| formula | space group | case | functional | average volume per atom [A^3/atom] |
|---|---|---|---|---|
| RhCu2In | P4/mmm | - | LDA | 14 |
| ordered Cd0.75Hg0.25S0.25Te0.75 | Pm | at a pressure of 3 GPa | HSE06 | 31 |